Computed values

Formula, Symmetry, System, Theory, Mean distance to the nearest neighbour [Å], Distance between the film's outermost nuclei [Å], Shortest distance between two atoms [Å]
niobium nickel arsenide NbNiAs, Pnma, "(0 0 1)-oriented surface, 10.8 Å thin film", r2SCAN, 2.442, 9.462, 2.311
half-Heusler LuPtSb, -, "(1 1 0)-oriented surface, 13.7 Å thin film", PBEsol, 2.740, 11.71, 2.637